First-principles data

orthorhombic Cd2ZnS2Se in Imm2, no. 44, In substituting for Cd (next to 4 S), 25% In | DFT (PBE) | a-axis length 4.160 Å | unit cell dimension b 4.177 Å | lattice parameter c 17.94 Å | average distance from the impurity site to the 4 nearest atoms 2.633 Å | per-atom volume change ΔV/V_0 3.156 %
tetragonal VSi5C6 in P-4m2, no. 115, Sb substituting for Si (site 3 of 3), 10% Sb | DFT (PBEsol) | a-axis length 3.137 Å | lattice parameter c 13.32 Å | average distance from the impurity site to the 4 nearest atoms 2.083 Å | per-atom volume change ΔV/V_0 3.762 %